Simulation summary

Q: What does HISS give for a neutral nitrogen interstitial (N_i) in NiCoLa (P-6m2, #187) (periodic cell with 24 atoms) (remark: doubtful: the average over energy may be far from the value at the Fermi level itself, and can even change the other way)?
A: The density of states N(E) averaged over approximately EF ± 0.4 eV is 0.386 states/eV per atom.

Q: What does hybrid DFT (HSE06) give for a sulfur-on-oxygen substitution (S_O) (site 1 of 3) in FeSeO3F (P21/c, #14) (1 out of 24) (remark: not the ground state; doubtful: the cell isn't fully relaxed)?
A: The calculated largest energy gap near the Fermi level is 2.596 eV, the calculated energy gap between occupied and unoccupied states is 2.596 eV, the total magnetic moment per cell is 40 μ_B and the max. atomic spin moment ms is 4.188 μ_B.

Task: estimate the PET-OMat-S (machine-learned potential) result for a (010) slab of FeSc3C4 (Immm, #71) (d_slab = 4.3 Å).
Answer: surface energy γ 2.0 J m⁻²

Q: What does DFT (LDA) give for a neutral La interstitial in La8Ge5Sb (I-4) (28-atom cell, from the pure elements) (remark: doubtful: it includes the strain energy of another functional's geometry)?
A: The E_f is 1.2 eV.

Q: What does HISS give for a (110) slab of Al2Cu2Co (I4mm, #107) (d_slab = 6.3 Å) (remark: doubtful: it includes the strain energy of another functional's geometry)?
A: The surface energy γ is 1.1 J m⁻².

Q: What does MACE-MPA-0 (machine-learned potential) give for the (010) surface of NbRh (P21/m) (11.4 Å film)?
A: The surface energy γ is 2.1 J m⁻².

Q: What does DFT (PBEsol) give for a (001) slab of BaCs2I4 (C2/m, #12) (d_slab = 9.3 Å)?
A: The ionisation energy is 5.4 eV.

Q: What does DFT (PBEsol) give for TiNb2Sb (P42/mmc)?
A: The density of states N(E) averaged over approximately EF ± 0.4 eV is 1.076 states/eV per atom.

Q: What does DFT (r2SCAN) give for a (110) slab of post-perovskite calcium iridate (d_slab = 12.1 Å) (remark: doubtful)?
A: The vacuum work function is 4.9 eV.

Task: estimate the optB88-vdW result for a (101) slab of PtTe (P42/mmc, #131) (d_slab = 13.6 Å) (remark: doubtful).
Answer: density of states N(E) averaged over approximately EF ± 0.2 eV 0.090 states/eV per atom

Q: What does DFT (PBEsol) give for a (110) slab of Ru3Nb2Ti (P4/mmm, #123) (d_slab = 10.7 Å)?
A: The vacuum work function is 4.5 eV.

Q: What does optB88-vdW give for NbSiSb (P4/nmm, #129)?
A: The density of states N(E) averaged over approximately EF ± 0.4 eV is 0.230 states/eV per atom.

Task: estimate the DFT (LDA) result for a silicon-on-boron substitution (Si_B) (site 1 of 2) in Al3InB2As6 (P1, #1) (1 out of 4) (remark: doubtful: it includes the strain energy of another functional's geometry).
Answer: substitution energy -1.0 eV

Q: What does DFT (r2SCAN) give for P substituting for Cu in delafossite LaCuO2 (R-3m) (1 in 8)?
A: The substitution energy is -0.4 eV.

Task: estimate the TASK result for SiGe3N4O2 (P1, #1).
Answer: calculated largest energy gap near the Fermi level 4.916 eV and calculated energy gap between occupied and unoccupied states 4.916 eV

Q: What does DFT (PBEsol) give for Ni4Ti (I4/m, #87)?
A: The B0 is 214 GPa.

Q: What does DFT (r2SCAN) give for a (11-20) slab of PtMg4Si2 (R-3m, #166) (d_slab = 11.0 Å)?
A: The vacuum work function is 4.0 eV.

Q: What does DFT (PBEsol) give for a (010) slab of ZnAu4Ge (Fddd, #70) (d_slab = 11.3 Å)?
A: The average nearest-neighbour interatomic distance is 2.670 Å, the distance between the top and bottom atomic planes of the slab is 9.181 Å and the shortest nearest-neighbor distance is 2.644 Å.

Task: estimate the MACE-MPA-0 (machine-learned potential) result for Li4SnO4 (Cmcm).
Answer: enthalpy of formation -2.0 eV/atom

Task: estimate the HISS result for a (11-20) slab of CoSnMgF6 (P312, #149) (d_slab = 10.6 Å).
Answer: calculated bandgap 5.7 eV

Q: What does DFT (PBEsol) give for a (100) slab of GaHg2CsSe4 (I222, #23) (d_slab = 13.3 Å)?
A: The ionisation energy is 5.2 eV.

Q: What does DFT (PBEsol) give for a (110) slab of orthorhombic plumbous chloride (d_slab = 3.6 Å)?
A: The average nearest-neighbour interatomic distance is 2.614 Å, the distance between the top and bottom atomic planes of the slab is 3.266 Å and the shortest nearest-neighbor distance is 2.548 Å.

Q: What does hybrid DFT (HSE06) give for a (10-11) slab of Sr7Ba2 (P-3m1, #164) (d_slab = 10.5 Å)?
A: The vacuum work function is 2.5 eV.

Q: What does LAK give for an aluminum-on-germanium substitution (Al_Ge) (site 2 of 3) in PtLaGe3 (P2/m, #10) (8.33% Al-doped)?
A: The density of states N(E) averaged over approximately EF ± 0.4 eV is 0.317 states/eV per atom.